Task: estimate the DD-PBE0 on HSE06 geometries result for Y on Ge's site next to a vacancy of O in alpha-quartz GeO2 (space group P3121) (charge 0, spin 1/2, about C1 symmetry) (remark: this charge is never the stable one).
Answer: total net spin on germanium atoms 0.55 electrons, total net spin on oxygen atoms 0.45 electrons and total net spin on yttrium atoms 0.00 electrons